Calculated properties

We ran r2SCAN+U on GdTiMoO6 in Pmc2_1, No. 26 and found that its density ρ is 6.19 g cm⁻³ and its signed distance to the hull of all other phases (positive above) is 17 meV per atom.

We ran r2SCAN on FeBe2Si3 in I4cm, No. 108 and found that its density ρ is 3.65 g cm⁻³, its signed distance to the hull of all other phases (positive above) is 127 meV per atom, its cohesive energy per atom is 4.40 eV/atom and its DOS at the Fermi level is 0.02 per eV per atom.

We ran r2SCAN+rVV10 on Rh3PdIn4 in Im-3m and found that its density ρ is 11.01 g cm⁻³, its signed distance to the hull of all other phases (positive above) is 18 meV per atom, its cohesive energy per atom is 4.59 eV/atom and its DOS at the Fermi level is 0.63 per eV per atom.

We ran r2SCAN+rVV10 on NaSiAsS in Amm2 and found that its density ρ is 3.06 g cm⁻³, its signed distance to the hull of all other phases (positive above) is 252 meV per atom, its cohesive energy per atom is 3.54 eV/atom and its DOS at the Fermi level is 0.24 per eV per atom.

We ran r2SCAN+rVV10 on TlSbO3 in P6322 and found that its density ρ is 7.22 g cm⁻³, its signed distance to the hull of all other phases (positive above) is -82 meV per atom and its cohesive energy per atom is 4.17 eV/atom.

When BeO in P6_3mc, No. 186 is calculated with r2SCAN, the density ρ is 3.04 g cm⁻³, the signed distance to the hull of all other phases (positive above) is -2960 meV per atom and the cohesive energy per atom is 6.29 eV/atom. Measurements on BeO (hexagonal, P63mc) find a cohesive energy of 6.07 eV per atom (atomization enthalpy at 298 K, thermochemical cycle). Measurements on BeO (wurtzite, P63mc) find a density of 3.01 g/cm³ (X-ray density).

When Ti3B4N in R-3m, No. 166 is calculated with r2SCAN, the density ρ is 4.75 g cm⁻³, the signed distance to the hull of all other phases (positive above) is 54 meV per atom, the cohesive energy per atom is 6.72 eV/atom and the DOS at the Fermi level is 0.34 per eV per atom.

We ran r2SCAN on Cs3Pt in Pnma, No. 62 and found that its density ρ is 4.70 g cm⁻³, its signed distance to the hull of all other phases (positive above) is 113 meV per atom, its cohesive energy per atom is 1.93 eV/atom and its DOS at the Fermi level is 0.67 per eV per atom.

We ran r2SCAN+rVV10 on Sb2OSe2 in C2/m, No. 12 and found that its density ρ is 5.77 g cm⁻³, its signed distance to the hull of all other phases (positive above) is 6 meV per atom and its cohesive energy per atom is 3.42 eV/atom.

When KFeSiO4 in P21 is calculated with r2SCAN+U+rVV10, the density ρ is 3.08 g cm⁻³ and the signed distance to the hull of all other phases (positive above) is 0 meV per atom.

When TiTeSe in P3m1, No. 156 is calculated with r2SCAN+rVV10, the density ρ is 5.68 g cm⁻³, the signed distance to the hull of all other phases (positive above) is -8 meV per atom, the cohesive energy per atom is 4.45 eV/atom and the DOS at the Fermi level is 0.34 per eV per atom. In experiments on TiTeSe (CdI2 type, P-3m1), the density is 5.79 g/cm³ (X-ray diffraction).

We ran r2SCAN on FeSbTe in P2_1/c, No. 14 and found that its density ρ is 7.91 g cm⁻³, its signed distance to the hull of all other phases (positive above) is 82 meV per atom, its cohesive energy per atom is 3.17 eV/atom and its DOS at the Fermi level is 0.13 per eV per atom. Measurements on it find a density of 7.97 g/cm³ (arsenopyrite type, 298 K, X-ray density).

When Mo3O3N in P6_3/m, No. 176 is calculated with r2SCAN, the density ρ is 6.87 g cm⁻³, the signed distance to the hull of all other phases (positive above) is 152 meV per atom, the cohesive energy per atom is 5.68 eV/atom and the DOS at the Fermi level is 0.49 per eV per atom.

When SbF in R-3m, No. 166 is calculated with vdW-DF-cx, the density ρ is 6.10 g cm⁻³, the signed distance to the hull of all other phases (positive above) is 237 meV per atom and the DOS at the Fermi level is 0.04 per eV per atom.

When Dy5Mg24 in I-43m, No. 217 is calculated with r2SCAN, the density ρ is 3.28 g cm⁻³, the signed distance to the hull of all other phases (positive above) is 9 meV per atom and the DOS at the Fermi level is 0.61 per eV per atom.

When Sc2Hf2C3Cl2 in P-3m1 is calculated with r2SCAN, the density ρ is 6.52 g cm⁻³, the signed distance to the hull of all other phases (positive above) is 19 meV per atom, the cohesive energy per atom is 6.61 eV/atom and the DOS at the Fermi level is 0.12 per eV per atom.